1. reactant complex of the gas-phase oxidative addition Ru(acac)2(CO) + CH3OH → RuH(CH3O)(acac)2(CO), singlet; acac: acetylacetonate: ωB97X-D3(BJ) O-H internuclear distance for the bond broken in going from reactants to products 0.97 angstrom, Mayer bond order for the oxygen–hydrogen bond that undergoes cleavage in the reaction 0.94, separation of the ruthenium and oxygen atoms between which the reaction forms a bond 2.21 angstrom, Ru-O Mayer bond order (bond formed by the reaction) 0.24, separation of the ruthenium and hydrogen atoms between which the reaction forms a bond 2.64 angstrom, Ru-H Mayer bond order (bond formed by the reaction) 0.02
2. pre-reaction complex of the gas-phase oxidative addition NiCl₂ + CH₃OH → NiH(CH₃O)Cl₂, triplet: ωB97X-D3(BJ) O-H internuclear distance for the bond broken in going from reactants to products 0.97 angstrom, Mayer bond order for the oxygen–hydrogen bond that undergoes cleavage in the reaction 0.94, separation of the nickel and oxygen atoms between which the reaction forms a bond 2.02 angstrom, Ni-O Mayer bond order (bond formed by the reaction) 0.36, separation of the nickel and hydrogen atoms between which the reaction forms a bond 2.47 angstrom, Ni-H Mayer bond order (bond formed by the reaction) 0.00